[DFT (r2SCAN)] monoclinic Sc6P2Se3S (C2/m): interband part of Im ε(ω) at a photon energy of 3 eV = 5.7, interband part of Im ε(ω) at a photon energy of 5 eV = 9.0
[DFT (r2SCAN)] SrAg9Sn2 (R-3m): interband part of Im ε(ω) at a photon energy of 3 eV = 8.1, interband part of Im ε(ω) at a photon energy of 5 eV = 3.6
[DFT (r2SCAN)] tetragonal Hf2Nb2Ru (I4/mmm): interband part of Im ε(ω) at a photon energy of 0.5 eV = 88, interband part of Im ε(ω) at a photon energy of 0.75 eV = 45, interband part of Im ε(ω) at a photon energy of 1 eV = 42, interband part of Im ε(ω) at a photon energy of 1.25 eV = 32, interband part of Im ε(ω) at a photon energy of 1.5 eV = 22, interband part of Im ε(ω) at a photon energy of 2 eV = 23
[DFT (r2SCAN)] Sc2CoGa (Fm-3m): interband part of Im ε(ω) at a photon energy of 3 eV = 14, interband part of Im ε(ω) at a photon energy of 5 eV = 8.8
[DFT (r2SCAN)] orthorhombic ordered Hg0.25Cd0.75O (Pmn2_1): interband part of Im ε(ω) at a photon energy of 0.5 eV = 4.6, interband part of Im ε(ω) at a photon energy of 0.75 eV = 4.0, interband part of Im ε(ω) at a photon energy of 1 eV = 3.5, interband part of Im ε(ω) at a photon energy of 1.25 eV = 3.1, interband part of Im ε(ω) at a photon energy of 1.5 eV = 2.8, interband part of Im ε(ω) at a photon energy of 2 eV = 2.4
[DFT (r2SCAN)] orthorhombic LaCuAl4 (Cmcm): interband part of Im ε(ω) at a photon energy of 3 eV = 16, interband part of Im ε(ω) at a photon energy of 5 eV = 7.1
[r²SCAN+U] trigonal CsV2WO8 (P-3m1): interband part of Im ε(ω) at a photon energy of 0.5 eV = 12, interband part of Im ε(ω) at a photon energy of 0.75 eV = 1.9, interband part of Im ε(ω) at a photon energy of 1 eV = 0.99, interband part of Im ε(ω) at a photon energy of 1.25 eV = 2.3, interband part of Im ε(ω) at a photon energy of 1.5 eV = 2.8, interband part of Im ε(ω) at a photon energy of 2 eV = 0.85
[DFT (r2SCAN)] tetragonal Mg2Rh5Si2As (P4/mbm): interband part of Im ε(ω) at a photon energy of 0.5 eV = 60, interband part of Im ε(ω) at a photon energy of 0.75 eV = 39, interband part of Im ε(ω) at a photon energy of 1 eV = 36, interband part of Im ε(ω) at a photon energy of 1.25 eV = 31, interband part of Im ε(ω) at a photon energy of 1.5 eV = 24, interband part of Im ε(ω) at a photon energy of 2 eV = 22
[DFT (r2SCAN)] ScZr4Zn (C2/c): interband part of Im ε(ω) at a photon energy of 3 eV = 15, interband part of Im ε(ω) at a photon energy of 5 eV = 6.7
[DFT (r2SCAN)] tetragonal SrAuIn3 (I4mm): interband part of Im ε(ω) at a photon energy of 0.5 eV = 21, interband part of Im ε(ω) at a photon energy of 0.75 eV = 20, interband part of Im ε(ω) at a photon energy of 1 eV = 20, interband part of Im ε(ω) at a photon energy of 1.25 eV = 20, interband part of Im ε(ω) at a photon energy of 1.5 eV = 27, interband part of Im ε(ω) at a photon energy of 2 eV = 18
[DFT (r2SCAN)] VRh (Cmmm): interband part of Im ε(ω) at a photon energy of 0.5 eV = 31, interband part of Im ε(ω) at a photon energy of 0.75 eV = 46, interband part of Im ε(ω) at a photon energy of 1 eV = 56, interband part of Im ε(ω) at a photon energy of 1.25 eV = 47, interband part of Im ε(ω) at a photon energy of 1.5 eV = 45, interband part of Im ε(ω) at a photon energy of 2 eV = 39
[DFT (r2SCAN)] orthorhombic LaPdAs2 (Cmcm): interband part of Im ε(ω) at a photon energy of 0.5 eV = 33, interband part of Im ε(ω) at a photon energy of 0.75 eV = 20, interband part of Im ε(ω) at a photon energy of 1 eV = 17, interband part of Im ε(ω) at a photon energy of 1.25 eV = 15, interband part of Im ε(ω) at a photon energy of 1.5 eV = 13, interband part of Im ε(ω) at a photon energy of 2 eV = 16